DFT results

crystal	space group	method	formation energy [eV/atom]
Pd4Ag	R-3m	r2SCAN meta-GGA	0.0